Calculated properties

intermetallic MnNi5 [P-62m], (10-10) face, 11.1 Å thin film | hybrid DFT (HSE06) (remark: doubtful: it includes the strain energy of another functional's geometry) | γ_surf: 1.57 J m-2
intermetallic Ti2MoAl3 [Cmmm], (1 0 0) face, 6.1 Å thin film | EAM (force field) | γ_surf: 1.26 J m-2
Al6P5Sb [C2], (100) surface, 5.9 Å film | r²SCAN+D3(BJ) | γ_surf: 1.20 J m-2
intermetallic PtIn4 [P4/nbm], (1 0 1) face, 4.3 Å thin film | DFT (r2SCAN) (remark: doubtful: it includes the strain energy of another functional's geometry) | γ_surf: 0.63 J m-2